Simulation summary

Compound	Space group	System	Theory	Result
orthorhombic silicon disulfide	Ibam	+1.8% shear, axes [100] and [010]	TM	theoretical minimum vertical band gap 3.247 eV
CaAg2Sn3	P6/mmm	on the lattice of BaAg2Sn3	PBEsol+SOC	DOS within ~0.2 eV of E_F 0.409 states/eV per atom